Simulation summary

Q: What does DFT (PBE) give for SnO2 (I4/m)?
A: The cell length a is 10.81 Å, the cell parameter along the c axis is 3.233 Å, the mass per unit volume is 5.296 g/cm³, the average nearest-neighbor distance ⟨dNN⟩ is 2.085 Å, the shortest center-to-vertex distance in the Sn coordination polyhedron is 2.075 Å and the longest Sn bond length in the first coordination shell is 2.143 Å.
In the lab, SnO2 (cassiterite, P42/mnm) shows a density of 6.99 g/cm³ (gem-quality mineral).

Q: What does mBJ give for Ge3Hf3N8 (Pm)?
A: The calculated min. direct gap is 2.769 eV.